hafnium chromium silicide Hf2Cr3Si (P6_3/mmc, no. 194)
functional: PBEsol
density of states within about 0.4 eV of the Fermi level: 0.892 states/eV per atom

Ge5Si4C (Imm2, no. 44)
functional: r2SCAN+SOC
density of states within about 0.4 eV of the Fermi level: 0.057 states/eV per atom